compound & space group & system & method & calculated lowest direct bandgap [eV] \\
\hline
Al₂BP₃ & P3m1, #156 & +1% [0001] uniaxial strain & GGA-PBEsol & 1.220 \\
MgHg₄S₄Se & R3m, #160 & +1.6% isotropic strain within the (0001) plane & r2SCAN+D3(BJ) & 0.194 \\